Within r2SCAN+rVV10, UC10O2N2H10Cl4 [P-1] is found to have a minimum N–H interatomic distance of 1.02 angstrom, a minimum H–C interatomic distance of 1.08 angstrom, a nearest-neighbour C–C distance of 1.38 angstrom, a minimum U–O interatomic distance of 1.78 angstrom and a minimum H–Cl interatomic distance of 2.45 angstrom. Within r2SCAN, tetragonal Pt4 Sc5 Sn1 [P4/mmm, #123] is found to have a n(Sn 5p) per atom summed over filled states of 3.1 and a normalized first moment of the occupied Sn 5p projected density of states about EF of -3.07 eV. cubic Cu1 Ir2 Sn1 [Fm-3m, #225] was studied in r2SCAN, where its theoretical band gap equals 0.00 eV. Within r2SCAN, orthorhombic Co2 Si1 Y1 [Cmcm, #63] is found to have a B0 of 133 GPa. monoclinic Co1 P1 Zr2 [P21/m, #11] was studied in r2SCAN, where its Zr 4d contribution to N(EF) in states per eV per Zr atom equals 0.74, its Co 3d contribution to N(EF) in states per eV per Co atom equals 0.74 and its P 3p contribution to N(EF) in states per eV per P atom equals 0.15. orthorhombic Ba1 O5 Pu1 Rb2 [Immm, #71] was studied in r2SCAN, where its density-of-states mass of conduction electrons equals 9.4 mₑ, its effective density of states at the conduction band edge at room temperature equals 7.2e+20 per cm³, its energy difference from the first conduction band to the next with the same spin equals 0.09 eV, its effective mass of holes equals 13 mₑ, its density-of-states mass md* for holes equals 11 mₑ and its hole effective density of states (Nv) at room temperature equals 9.6e+20 per cm³. monoclinic Cl4 O1 Pa1 Rb1 [C2/m, #12] was studied in r2SCAN+rVV10, where its effective mass of holes in the b direction equals 1.1 mₑ, its hole mass 7° off the a-axis equals 2.4 mₑ and its hole eff. mass (7° from ab-plane normal) equals 3.9 mₑ. Fr2AgPuBr6 [Fm-3m] was studied in r2SCAN+rVV10, where its E_form equals -1.71 eV/atom. The Mössbauer signal from 121Sb nuclei in tetragonal Ag1 Pd6 Sb1 [P4/mmm, #123] was studied in r2SCAN, where its chemical isomer shift of antimony with respect to InSb equals 0.72 mm/s, its eQV_zz(Sb) equals -0.26 mm/s, its electric field gradient Vzz at Sb equals 0.59 ×10²¹ V/m² and its Sb quadrupolar asymmetry parameter ηQ equals 0.00. Within r2SCAN, tetragonal Mn1 O6 Sr2 Ti1 [P4/mmm, #123] is found to have a mean atomic spin moment of manganese including its induced spin density of 2.94 μB. tetragonal Gd1 Rh1 Si2 Tc1 [I-4m2, #119] was studied in r2SCAN, where its average Bader volume of Gd equals 16.8 Å³, its average Bader volume of Tc equals 19.0 Å³, its average Bader volume of Rh equals 19.4 Å³ and its average Bader volume of Si equals 14.8 Å³. monoclinic In3 Sm2 Te6 Y1 [C2/m, #12] was studied in r2SCAN+rVV10, where its minimum Y–Te interatomic distance equals 3.09 angstrom, its minimum Sm–Te interatomic distance equals 3.13 angstrom and its minimum In–Te interatomic distance equals 3.36 angstrom.